Calculated properties

Within DFT (PBEsol), RuW4Nb2Ta (R-3m, #166) (remark: without LO-TO splitting) is found to have a maximum zone-center phonon frequency (no LO-TO splitting) of 240 1/cm.
Ge2Sn7C (Imm2, #44) was studied in PET-OMat-S (machine-learned potential) (remark: without LO-TO splitting), where its maximum zone-center phonon frequency (no LO-TO splitting) equals 348 1/cm.